wurtzite gallium nitride (space group P6₃mc, No. 186), molybdenum interstitial, charge +4, atom: Mo with 5 N at 1.75 to 2.26 Å and 5 Ga at 2.44 to 2.63 Å, part of the defect / r2SCAN ΔSCF (remark: such values missed their lab check, which had only other elements) / initial-state contribution to the Mo 3d core-level shift relative to substitutional Mo on the Ga site in charge state +3 -1.30 eV